Q: What does r2SCAN+rVV10 give for Lu-substituted polar orthorhombic Hf0.5Zr0.5O2 with Lu on 6.25% of cation sites and 1.56% of the O sites vacant to compensate it (film orientation (111), biaxial strain +2%, alloy model: one Hf15Zr15Lu2O63 SQS, domain state: single, tensor axes: 1 = long axis, 3 = P direction from the fluorite reference) (remark: not checked against measurements)?
A: The elastic stiffness constant C11 is 311 GPa, the elastic stiffness constant C22 is 373 GPa, the elastic stiffness constant C33 is 374 GPa, the elastic stiffness constant C23 is 115 GPa, the elastic stiffness constant C13 is 86 GPa and the elastic stiffness constant C12 is 114 GPa.

Q: What does r2SCAN-D4//PBE0-D3(BJ) give for the gas-phase reaction Ti(NiPr2)4 → TiH(NiPr2)3 + iPrN=CMe2 (remark: not checked against measurements)?
A: The molar enthalpy of reaction, Δ_rH_m, at 298 K is 111.0 kJ mol⁻¹.

Q: What does transition-state theory on r2SCAN-D4//PBE0-D3(BJ) give for the gas-phase reaction SiH3(OEt) → SiH4 + MeCHO (remark: not checked against measurements)?
A: The log10(k∞/s⁻¹) at 200 °C is -17.5, the log10(k∞/s⁻¹) at 300 °C is -12.1 and the log10(k∞/s⁻¹) at 400 °C is -8.3.

Task: estimate the harmonic transition-state theory on RPBE//rev-vdW-DF2 result for the elementary step Mo(NH)I3* → MoI3* + NH* on the Mo/N termination of β-Mo2N(001) (remark: only an estimate, as no saddle converged).
Answer: log10 of the site-normalized backward rate constant in s⁻¹ at unit coverages, 300 °C 7.0

Task: estimate the r2SCAN+rVV10 result for initially clean Mo(110) after adsorption of 4.8 Br atoms per nm² (surface unit cell of 0.84 nm²) (remark: from a provisional projection).
Answer: ICOHP_avg,before of retained Mo–Mo back bonds for surface Mo that ends up bonded to 1 added Br -2.27 eV and post-modification mean ICOHP of surviving Mo-Mo back bonds at surface Mo bonded to 1 added Br -2.18 eV

Task: estimate the r2SCAN+rVV10 result for centrosymmetric orthorhombic (Pbcn) HfO2 with Sc dopants on 12.5% of the metal sites and dopant-compensating vacancies on 3.12% of the O sites (fully relaxed, single Hf28Sc4O62 SQS) (remark: not checked against measurements).
Answer: total energy difference with respect to the polar Pca2_1 polymorph 86.3 meV per formula unit

Task: estimate the PBEsol ΔSCF on r2SCAN+rVV10 geometries result for the hydrogen-passivated Ge(111) surface with one H per outermost Ge atom (remark: a 3p hole stands in for the 3d one).
Answer: E_B(Ge 3d5/2) (interior site ~4 Å deep, E_vac = 0, calibrated to one experimental line) 33.82 eV

Task: estimate the r2SCAN meta-GGA result for P on N's site at the threading screw (c-type) dislocation in GaN (P63mc) (Burgers vector [0001], line along [0001], lowest core structure found, one defect per 10.4 Å of line).
Answer: distance between phosphorus and its closest atom in the bulk, charge 0 2.2 Å, Löwdin partial charge of P in the bulk for the 0 charge state -0.21 e and bulk defect relaxation volume (q = 0) 14.3 Å³